{"compound": "ordered Cd₀.₅Zn₀.₅Te", "space_group": "R3m, no. 160", "system": "zinc-site aluminum, 1-in-7 replacement", "method": "HSE06 hybrid DFT", "remark": "doubtful: it includes the strain energy of another functional's geometry", "substitutional energy [eV]": 1.42}
{"compound": "InRu₃Ta₂", "space_group": "P4/mmm, no. 123", "system": "neutral indium antisite on the ruthenium site (next to 6 Ru and 8 Ta), 24 atoms/cell", "method": "TASK", "density of electronic states g(E) within roughly 0.4 eV on either side of the Fermi level [states/eV per atom]": 0.728}